Computed values

Q: What does r²SCAN give for Al5Co2Hf (I4/mmm, #139)?
A: The formation energy is -0.5 eV/atom.

Task: estimate the r2SCANh result for SnGa2Te (I-42d, #122).
Answer: formation energy -0.2 eV/atom

Task: estimate the HSE06 result for AlGaS3 (Cc, #9).
Answer: formation energy -1.0 eV/atom

Task: estimate the r2SCAN+rVV10 result for bcc V (spin-restricted).
Answer: formation energy 0.0 eV/atom

Q: What does r²SCAN give for Sr3Ge2O7 (I4/mmm, #139) (spin-restricted)?
A: The formation energy is -2.6 eV/atom.

Q: What does r²SCAN give for KLuMgSe3 (Cmcm)?
A: The formation energy is -1.8 eV/atom.

Q: What does r²SCAN give for Au3Zr2 (P4/nmm, #129)?
A: The formation energy is -0.6 eV/atom.

Q: What does r²SCAN give for SnMg15 (P-6m2, #187)?
A: The formation energy is 0.0 eV/atom.